With r2SCAN+rVV10, we obtain for the ligand transfer Cl* + Sn(acac)2 → acac* + SnCl(acac), which hands acac to a top Cu atom (originally bonded to 4 Cl) on (001) surface of CuCl2 (periodic surface cell, 1.67 nm² in area) (remark: a lower magnetic state may exist; its electronic state is in doubt; the product has a lower form) a ZPE correction to the reaction energy (separated reactants → separated products) of -0.05 eV. With r2SCAN+rVV10, we obtain for the etch step (*Ge)2GeH2 + H(g) → (*Ge)GeH3 + *Ge• (H• breaking the Ge-Ge back bond; once the site has reacted with 1 H2) on Ge(111) with a monolayer of H (one on each outermost Ge atom) (simulation box with 1.25 nm² in-plane area) (remark: includes the relief of any strain from the step before) a ZPE correction to ΔE_rxn (product relative to separated reactants) of 0.19 eV. With r2SCAN+rVV10, we obtain for the reaction O-H* + Mn(EtCp)2 → O-Mn(EtCp)* + EtCpH (first ligand exchange) on hydroxylated monoclinic HfO2(-111) surface with terminal and bridging OH densities of 2.3 and 2.3 nm⁻², respectively (slab model with a 1.31 nm² lateral cell) (remark: the gas's spin state is unsure) a ZPE correction to the reaction energy, separated reactants → separated products of -0.01 eV. With r2SCAN+rVV10, we obtain for the etch step (*Si)2SiBr2 + F2(g) → (*Si)SiBr2F + *SiF (F2 breaking the Si-Si back bond; once the site has reacted with 1 Br2) on Si(100)-(2×1), with one Br on each dimer atom (1.18 nm² cell) (remark: includes the strain of a crowded layer; one ligand starts as a bridge to another atom; other bonds change too) a ZPE correction to ΔE_rxn (product relative to separated reactants) of 0.09 eV. Calculations on the etch step *Ga + *NH2 + HI(g) → *Ga-I + NH3(g) (HI turning NH2 into NH3) on (NH2 + H)/GaN(10-10) (1 NH2 per top Ga site, 1 H per top N site) (simulation box with 0.99 nm² in-plane area) with r2SCAN+rVV10 yield a ZPE correction to the reaction energy (separated reactants → separated products) of 0.09 eV. With r2SCAN+rVV10, we obtain for the reaction AlMe2* → AlMe* + Me* (further dissociation; following AlMe3 → AlMe2* + Me*; the grafted Al is bonded to three O of the surface) on α-Al2O3(0001) with no adsorbates (slab model with a 1.37 nm² lateral cell) (remark: other bonds change too) a ΔE_ZPE of the reaction of 0.01 eV. Calculations on the reaction CBr4(g) → CBr3* + Br* (dissociative adsorption; CBr3 goes to the Al atom and Br to the N atom) at two bonded surface atoms (bare Al and bare N) on clean AlN(10-10) (1.23 nm² cell) with r2SCAN+rVV10 (remark: a much lower form of the product may exist) yield a ZPVE correction to the reaction energy from separated reactants to the product of -0.01 eV. With r2SCAN+rVV10, we obtain for the reaction Si-O + HF → Si-F + H-O of one molecule with one Si-O bond in Y2Si2O7 in non-crystalline form (scission of a representative 1.67 Å bond, with 4 O around the attacked silicon and 2 Si subtending 123° at the leaving oxygen) (remark: a learned potential made the glass; other bonds change too) a zero-point contribution to the energy of reaction (referenced to the isolated molecule and pristine glass) of 0.12 eV. Calculations on the ligand transfer F* + AlCl(CH3)2 → Cl* + AlF(CH3)2, which hands Cl to a top Sc atom (originally bonded to 5 F; already with 1 Cl in place of as many F) on fivefold-coordinated site on ScF3(100) (periodic surface cell, 1.62 nm² in area) with r2SCAN+rVV10 (remark: other bonds change too) yield a ZPE correction to the reaction energy (separated reactants → separated products) of 0.01 eV. With r2SCAN+rVV10, we obtain for the reaction Ca-O + HF → Ca-F + H-O of one molecule with one Ca-O bond in amorphous CaMgSi2O6 (at one 2.45 Å bond picked for a low product, with the attacked Ca bonded to 5 O, and the leaving O to 1 Si, 1 Mg and 1 Ca at angles of 98° and 137° to the bond) (remark: a learned potential made the glass; other bonds change too; the molecule falls apart with no barrier) a zero-point contribution to the energy of reaction (referenced to the isolated molecule and pristine glass) of 0.12 eV. With r2SCAN+rVV10, we obtain for the ligand transfer F* + GaCl3 → Cl* + GaFCl2, which hands Cl to a top Mg atom (originally bonded to 5 F) on (110) surface of MgF2 (periodic surface cell, 1.58 nm² in area) (remark: the ligand ends on another atom) a ZPE correction to the reaction energy (separated reactants → separated products) of -0.01 eV. With r2SCAN+rVV10, we obtain for the reaction SiH2Cl2 → SiH2Cl* + Cl* (dissociative adsorption) on bare Nb(110) (1.23 nm² cell) (remark: other bonds change too) a ZPE(product) − ZPE(separated reactants) of -0.07 eV.